Computed values

With DFT (r2SCAN), we obtain for ThFe2CAs in Cmcm a magnetic moment of 0.00 μB/atom.

Calculations on K2LiPS4 in No. 111 with hybrid DFT (HSE06) yield a magnetic moment of 0.00 μB/atom.

Calculations on Y2CoMnO6 in P21/c with r2SCAN+U+rVV10 yield a magnetic moment of 0.60 μB/atom.

Calculations on BiGeTe3 in No. 14 with r2SCAN+D4 yield a magnetic moment of 0.00 μB/atom.

With HSEsol, we obtain for Se4Sr2Th in No. 65 a magnetic moment of 0.00 μB/atom.

With DFT (r2SCAN), we obtain for CsF7Te in No. 146 a magnetic moment of 0.00 μB/atom.

Calculations on MgTi2Tl in P4/mmm with DFT (r2SCAN) yield a magnetic moment of 0.00 μB/atom.

Calculations on Cs3NiO5Si in No. 1 with r2SCAN+U yield a magnetic moment of 0.00 μB/atom.

Calculations on AlCsP2Zn in No. 119 with DFT (r2SCAN) yield a magnetic moment of 0.00 μB/atom.

Calculations on K2NiRuH6 in Fm-3m with r2SCAN+rVV10 yield a magnetic moment of 0.00 μB/atom.

Calculations on SrMnO3 in Pnma with DFT (r2SCAN) yield a magnetic moment of 0.00 μB/atom.

Calculations on LiCaSn in P-6m2 with DFT-PBE yield a magnetic moment of 0.00 μB/atom.

With r2SCAN+rVV10, we obtain for Au2Ba3O6 in No. 12 a magnetic moment of 0.00 μB/atom.

With DFT (r2SCAN), we obtain for B4Co4GdY in No. 123 a magnetic moment of 0.00 μB/atom.

With r2SCAN+rVV10, we obtain for F17Pb4Y3 in No. 148 a magnetic moment of 0.00 μB/atom.

With DFT (r2SCAN), we obtain for CaMoO4 in No. 63 a magnetic moment of 0.00 μB/atom.

Calculations on Li2(N3)Cl in P21/m with DFT-PBE yield a magnetic moment of 0.00 μB/atom.

Calculations on CrGa in Fd-3m with HSE06+D3 yield a magnetic moment of 0.00 μB/atom.

Calculations on LiGaAs2O7 in C2 with DFT (r2SCAN) yield a magnetic moment of 0.00 μB/atom.

With DFT (r2SCAN), we obtain for MgS in R3m a magnetic moment of 0.00 μB/atom.

With DFT (r2SCAN), we obtain for BaFe2O4 in No. 182 a magnetic moment of 0.00 μB/atom.

With DFT-PBE, we obtain for Ir2MgV in No. 225 a magnetic moment of 0.24 μB/atom.

Calculations on AsKMn4Te3 in No. 38 with r2SCAN+rVV10 yield a magnetic moment of 0.00 μB/atom.

Calculations on Al3Pd2U in No. 191 with DFT-PBE yield a magnetic moment of 0.00 μB/atom.